{"formula": "the reaction NbF5* → NbF4* + F* on Si-terminated NbSi2(10-12) precovered with 13.7 F per nm²", "case": "1.53 nm² cell", "xc": "r2SCAN+rVV10//rev-vdW-DF2", "remark": "the same calculation in rev-vdW-DF2 missed its lab check on clean surfaces' barriers; the surface itself rearranges; an adsorbed state may be short-lived; it may split as it lands; the layer rearranges into a higher form than its reference, and a lower one may exist; may include a further rebuilding of the surface; no saddle, and the path may rise further", "energy of the proposed path's top above the adsorbed reactant [eV]": 2.24}
{"formula": "reaction Hf(MeCp)2(NH3)* → Hf(MeCp)2* + NH3* on Hf/N-terminated HfN(100)", "xc": "RPBE//rev-vdW-DF2", "remark": "no saddle, as the path falls straight to the products; the top lies below the separated reactants or products", "energy of the proposed path's top above the adsorbed reactant [eV]": -0.03}
{"formula": "reaction Mo((CH3)3CN)Cl2* → Mo((CH3)3CN)Cl* + Cl* on Mo(110)", "xc": "RPBE//rev-vdW-DF2", "remark": "a bond is so stretched that an adsorbate may be little more than its pieces; no saddle, as the path falls straight to the products; the top lies below the separated reactants or products", "energy of the proposed path's top above the adsorbed reactant [eV]": -0.03}
{"formula": "reaction Ru(chd)(CO)3* → Ru(cyclo[CH2CHCHCHCHCH])(CO)3* + H* on Al-terminated RuAl(100) precovered with 4.3 C2H5 per nm²", "case": "1.61 nm² cell, chd: 1,3-cyclohexadiene", "xc": "r2SCAN+rVV10//rev-vdW-DF2", "remark": "the same calculation in rev-vdW-DF2 missed its lab check on clean surfaces' barriers; the barrier may be too high, as the path starts above the reactants' lowest state; no saddle was found on the path", "energy of the proposed path's top above the adsorbed reactant [eV]": 2.31, "energy of the proposed path's top relative to the gas-phase reactant [eV]": 1.49}
{"formula": "Ru(dmbd)(CO)₃* → Ru(CO)₃* + dmbd* on Ru(101̄5) with 5.9 CO nm⁻² preadsorbed", "case": "1.69 nm² cell, dmbd: 2,3-dimethylbutadiene", "xc": "RPBE//rev-vdW-DF2", "remark": "no saddle was found on the path", "energy of the proposed path's top above the adsorbed reactant [eV]": 0.79}
{"formula": "the reaction AlH2(Me-amd)* → AlH(Me-amd)* + H* on Al/Cu-terminated θ-CuAl2(101)", "case": "Me-amd: N,N'-dimethylacetamidinate", "xc": "rev-vdW-DF2", "remark": "this method missed its lab check; no saddle, as the path falls straight to the products", "energy of the proposed path's top above the adsorbed reactant [eV]": 0.24, "energy of the proposed path's top relative to the gas-phase reactant [eV]": -1.36}
{"formula": "reaction Al(C2H5)(Cp)* → Al(Cp)* + C2H5* on Al-terminated D023-ZrAl3(110)", "xc": "optB88-vdW//rev-vdW-DF2", "remark": "the same calculation in rev-vdW-DF2 missed its lab check; no saddle, as the path falls straight to the products; the top lies below the separated reactants or products", "energy of the proposed path's top above the adsorbed reactant [eV]": -0.02}